First-principles data

crystal & system & theory & remark & segregation energy from a substitutional site in bulk NiSi2 (negative if bound) [eV] \\
\hline
Ru substituting for Si at the Σ11 (113)[1-10] symmetric tilt grain boundary in fluorite NiSi2 & substituting on the most compressed Si site, one solute atom per 0.72 nm² & r2SCAN meta-GGA & not checked against measurements & 0.53 \\